Computed values

Calculations on Au8In2Sb [P-1] with r²SCAN yield a Fermi-level density of states g(E_F) in the presence of SOC of 0.31 per eV per atom.

With r²SCAN, we obtain for ordered Hf0.8Zr0.2C [I4/m] a Fermi-level density of states g(E_F) in the presence of SOC of 0.12 per eV per atom and an E_coh with spin-orbit coupling of 7.84 eV per atom.

Calculations on Ti6Sn2Si [P-62m] with r²SCAN yield a Fermi-level density of states g(E_F) in the presence of SOC of 0.50 per eV per atom.

Calculations on ordered HgSe0.5S0.5 [P-4m2] with r²SCAN+rVV10 yield a Fermi-level density of states g(E_F) in the presence of SOC of 0.00 per eV per atom.

Calculations on ThRu4B4 [I41/acd] with r²SCAN yield a Fermi-level density of states g(E_F) in the presence of SOC of 0.11 per eV per atom.

With r²SCAN, we obtain for Ca2Pt3CuGe4 [P-4m2] a Fermi-level density of states g(E_F) in the presence of SOC of 0.39 per eV per atom.

With r²SCAN, we obtain for Pd6Au2In [C2/m] a Fermi-level density of states g(E_F) in the presence of SOC of 0.60 per eV per atom.

With r²SCAN, we obtain for Fe2Te3Se [Pm] a Fermi-level density of states g(E_F) in the presence of SOC of 0.31 per eV per atom.

With r²SCAN, we obtain for ordered SrAu2Ge1.5Si0.5 [P-4m2] a Fermi-level density of states g(E_F) in the presence of SOC of 0.36 per eV per atom.

Calculations on Hf3Cu4Si4 [Immm] with r²SCAN yield a Fermi-level density of states g(E_F) in the presence of SOC of 0.40 per eV per atom and an E_coh with spin-orbit coupling of 5.28 eV per atom.

Calculations on La3CoBi [I4/mcm] with r²SCAN+rVV10 yield a Fermi-level density of states g(E_F) in the presence of SOC of 0.55 per eV per atom.

Calculations on Sc5GaSb2 [I4/mcm] with r²SCAN yield a Fermi-level density of states g(E_F) in the presence of SOC of 0.59 per eV per atom.

With r²SCAN, we obtain for CaPt5B2 [Immm] a Fermi-level density of states g(E_F) in the presence of SOC of 0.31 per eV per atom and an E_coh with spin-orbit coupling of 5.55 eV per atom.

Calculations on ZrPtSb [Pnma] with r²SCAN yield a Fermi-level density of states g(E_F) in the presence of SOC of 0.70 per eV per atom.

With r²SCAN, we obtain for MgZr6Bi2 [P-62m] a Fermi-level density of states g(E_F) in the presence of SOC of 0.60 per eV per atom.

With r²SCAN, we obtain for Sr2AuIn2 [Amm2] a Fermi-level density of states g(E_F) in the presence of SOC of 0.45 per eV per atom.

Calculations on LaRh3PtB [P6/mmm] with r²SCAN yield a Fermi-level density of states g(E_F) in the presence of SOC of 0.76 per eV per atom and an E_coh with spin-orbit coupling of 5.87 eV per atom.

With r²SCAN, we obtain for Cr3Ir7 [C2/m] a Fermi-level density of states g(E_F) in the presence of SOC of 0.65 per eV per atom and an E_coh with spin-orbit coupling of 5.76 eV per atom.

With r²SCAN, we obtain for AmCu2 [P6/mmm] a Fermi-level density of states g(E_F) in the presence of SOC of 0.93 per eV per atom.

Calculations on Hf5FeSb2 [I4/mcm] with r²SCAN yield a Fermi-level density of states g(E_F) in the presence of SOC of 0.74 per eV per atom.

Calculations on Cu2Au8Sn [Cmmm] with r²SCAN yield a Fermi-level density of states g(E_F) in the presence of SOC of 0.30 per eV per atom.

With r²SCAN, we obtain for Sr2Pd4InSn [P-3m1] a Fermi-level density of states g(E_F) in the presence of SOC of 0.47 per eV per atom.

Calculations on La2NiIrGe4 [Amm2] with r²SCAN yield a Fermi-level density of states g(E_F) in the presence of SOC of 0.47 per eV per atom.

Calculations on ZrPd5Sn [P4/mmm] with r²SCAN yield a Fermi-level density of states g(E_F) in the presence of SOC of 0.25 per eV per atom.